{"formula": "tetragonal Fe2 Mn1 Ni7 Pd2", "sg": "#99", "case": "+2% biaxial strain in (001), no Poisson relaxation", "xc": "DFT (PBEsol)", "average DOS within approximately ±0.4 eV of the Fermi level [states/eV per atom]": 0.829, "DOS spin polarization near E_F [%]": -44.65, "highest spin magnetic moment among all atomic sites [μB]": 3.543, "energy relative to the unstrained structure [meV/atom]": 12.22, "average in-plane stress (tensile positive) [GPa]": 8.078}
{"formula": "Ti3TaNb2C6", "sg": "P-6", "case": "on the lattice of V3TaNb2C6", "xc": "r2SCAN meta-GGA", "average DOS within approximately ±0.4 eV of the Fermi level [states/eV per atom]": 0.596}
{"formula": "monoclinic Ca2 O6 Pd3 Sr1", "sg": "#10", "case": "at the lattice parameters of SrCa2Cu3O6", "xc": "r2SCAN meta-GGA", "average DOS within approximately ±0.4 eV of the Fermi level [states/eV per atom]": 0.229}
{"formula": "trigonal Mo3 Re1 S6 Se2", "sg": "#156", "xc": "r2SCAN meta-GGA", "remark": "doubtful", "average DOS within approximately ±0.4 eV of the Fermi level [states/eV per atom]": 0.217, "DOS spin polarization near E_F [%]": 43.59}
{"formula": "VWO5", "sg": "Pmn21", "case": "spins ferromagnetic", "xc": "DFT (PBE)", "remark": "doubtful", "average DOS within approximately ±0.4 eV of the Fermi level [states/eV per atom]": 0.164, "DOS spin polarization near E_F [%]": 49.34}
{"formula": "orthorhombic SRO", "case": "+2.4% biaxial strain in (100), no Poisson relaxation", "xc": "DFT (PBE)", "remark": "doubtful", "average DOS within approximately ±0.4 eV of the Fermi level [states/eV per atom]": 0.879}
{"formula": "rhombohedral Ga13 Ge2", "sg": "#166", "xc": "AM05", "remark": "doubtful", "average DOS within approximately ±0.4 eV of the Fermi level [states/eV per atom]": 0.252}
{"formula": "tetragonal Hf1 O8 V1 W2", "sg": "#115", "case": "at the lattice parameters of HfTi2VO8", "xc": "optB88-vdW", "average DOS within approximately ±0.4 eV of the Fermi level [states/eV per atom]": 0.466, "DOS spin polarization near E_F [%]": 14.88, "highest spin magnetic moment among all atomic sites [μB]": 1.583}
{"formula": "trigonal Cu2 S1 Se1", "sg": "#156", "case": "+1% (0001) biaxial strain", "xc": "DFT-LDA", "average DOS within approximately ±0.4 eV of the Fermi level [states/eV per atom]": 0.325, "energy relative to the unstrained structure [meV/atom]": 2.098, "average in-plane stress (tensile positive) [GPa]": 1.785}
{"formula": "orthorhombic Pb2 Sc1 Zr1", "sg": "#47", "xc": "DFT-LDA", "average DOS within approximately ±0.4 eV of the Fermi level [states/eV per atom]": 0.763}
{"formula": "4Hb-tantalum disulfide", "case": "at the lattice parameters of TaSe2", "xc": "PBE+D3(BJ)", "average DOS within approximately ±0.4 eV of the Fermi level [states/eV per atom]": 0.563}
{"formula": "hexagonal Al1 C4 Si1 W6", "sg": "#187", "xc": "DFT (PBE)", "average DOS within approximately ±0.4 eV of the Fermi level [states/eV per atom]": 0.607}
{"formula": "orthorhombic Hf1 Si8 Ti3", "sg": "#38", "xc": "rSCAN", "average DOS within approximately ±0.4 eV of the Fermi level [states/eV per atom]": 0.262}
{"formula": "monoclinic Hf1 S8 V2 W1", "sg": "#10", "xc": "DFT (PBEsol)", "average DOS within approximately ±0.4 eV of the Fermi level [states/eV per atom]": 0.649}
{"formula": "monoclinic Hg1 Mg1 Te10", "sg": "#12", "case": "under an applied pressure of 4 GPa", "xc": "optB88-vdW", "average DOS within approximately ±0.4 eV of the Fermi level [states/eV per atom]": 0.390}
{"formula": "cubic Co3 Ni1 Si8", "sg": "#221", "xc": "DFT (PBE)", "remark": "doubtful", "average DOS within approximately ±0.4 eV of the Fermi level [states/eV per atom]": 0.301}